InP (indium phosphide) (space group I4/mcm, No. 140) by DFT-PBEsol -> volumetric mass density 6.024 g/cc, average nearest-neighbor distance 2.717 angstrom, cell parameter a 6.894 angstrom, unit-cell parameter c 6.764 angstrom, average distance from the P site to its 2 nearest neighbors 2.623 angstrom [expt.: InP (cubic -43m, F-43m): density 4787 kg/m³]
W$_3$NbS$_4$Te$_4$ (space group P3m1, No. 156) by r2SCAN+D3(BJ) -> volumetric mass density 8.201 g/cc, average nearest-neighbor distance 2.536 angstrom, cell parameter a 3.382 angstrom, unit-cell parameter c 26.22 angstrom, average distance from the Nb site to its 6 nearest neighbors 2.612 angstrom
In$_5$GaSb$_6$ (space group Pm, No. 6) by DFT-PBE -> volumetric mass density 5.387 g/cc, average nearest-neighbor distance 2.809 angstrom, cell parameter a 8.036 angstrom, b-axis length 4.639 angstrom, unit-cell parameter c 11.36 angstrom, angle between the a and c axes of the conventional cell 90.00 degrees
Hf$_2$GeSiO$_8$ (space group I$\bar{4}$m2, No. 119) by DFT-PBEsol -> volumetric mass density 7.300 g/cc, average nearest-neighbor distance 1.759 angstrom, cell parameter a 6.610 angstrom, unit-cell parameter c 6.098 angstrom, average distance from the Ge site to its 4 nearest neighbors 1.739 angstrom